DFT results

Compound, Space group, Method, Result
Hf2AlSi2(110) surface, "Immm, orthorhombic", r²SCAN, surface energy 1.49 J/m²
CsPbBr3, "Pnma, orthorhombic", HSE06+D3, net magnetic moment 0.00 μB per atom